Calculated properties

| Crystal | System | Theory | Remark | Energy of solution of bixbyite Gd2O3 with formation of monoclinic HfO2 [eV per Gd] | Doping-induced change in the work function difference between faces (initially higher vacuum-level face minus initially lower) [eV] |
|---|---|---|---|---|---|
| Pca2_1 Hf0.5Zr0.5O2 (100) slab in vacuum (6 cation layers) | polar axis c, Hf and Zr in alternate planes, 1×2 cell, bare, doped with 2 Gd for Hf and 1 O vacancy per 51 Å² cell, dopants in the outermost cation layer at the face with the lower vacuum level before doping | r²SCAN+rVV10 | not checked against measurements; the doped film is only metastable | 0.033 | 1.32 |